Simulation summary

anatase (TiO2), titanium-site aluminum, charge 0, spin 1/2, about Cs symmetry, nucleus: Ti with 6 O at 1.88 to 2.28 Å, 2.28 Å from the atom with the most spin; PBEsol on HSE06 geometries (remark: a lower, rearranged state exists); isotropic ⁴⁷Ti hyperfine coupling a 1.57 MHz; axial ⁴⁷Ti hyperfine coupling b (A∥ = a + 2b) 0.06 MHz; quadrupole coupling eQVzz/h of ⁴⁷Ti 23.7 MHz; net spin on the atom (in its Voronoi cell) -0.010 electrons